DFT results

Formula & Symmetry & lab value & Theory & Remark & Calculated band gap [eV] \\
\hline
rhombohedral sodium barium niobium oxide (NaBa3NbO6) & R-3c, rhombohedral & - & HSE06 & - & 4.64 \\
tetragonal magnesium cadmium tin phosphide (MgCdSn2P4) & I-4, tetragonal & - & HSE06+D3 & - & 1.92 \\
BiSb3S6 & P21/m & - & HSE06+D3 & - & 1.28 \\
monoclinic yttrium molybdenum oxide (Y2Mo3O12) & C2/c, monoclinic & Y2Mo3O12 (phase not stated): optical gap 4.1 eV (undoped, sol-gel sample, absorbs water, optical absorption) & DD-r2SCANH with spin-orbit coupling & - & 5.62 \\
tetragonal lanthanum selenide (La10Se19) & P42/n, tetragonal & - & r2SCAN+rVV10 & - & 0.79 \\
LaRu2AsN & Cmcm & - & r²SCAN & - & 0.00 \\
triclinic Ge5 Si11 & P1, triclinic & - & HSE06 & - & 1.08 \\
Cs2Mg3SnP4 & Cm & - & HSE06 & - & 0.78 \\
orthorhombic WIr2 intermetallic & Immm, orthorhombic & - & r²SCAN & - & 0.00 \\
monoclinic cesium zinc tin phosphide (Cs2Zn3SnP4) & Cm, monoclinic & - & HSE06 & - & 0.82 \\
monoclinic Ge1 Rb2 S3 & C2/m, monoclinic & - & HSE06 & - & 3.41 \\
Cu18Sc17VO36 & P-3m1 & - & r2SCANh & - & 2.19 \\
orthorhombic niobium cobalt silicide (NbCoSi) & Pnma, orthorhombic & - & r2SCAN+rVV10 & - & 0.00 \\
orthorhombic DyNiSn intermetallic & Pnma, orthorhombic & - & r²SCAN & 4f levels left out & 0.00 \\
monoclinic As2 Ge2 O7 & C2/c, monoclinic & - & HSE06 & - & 5.59 \\
monoclinic Al8 Cu8 S31 Te1 Zn16 & Cm, monoclinic & - & B3LYP & - & 2.96 \\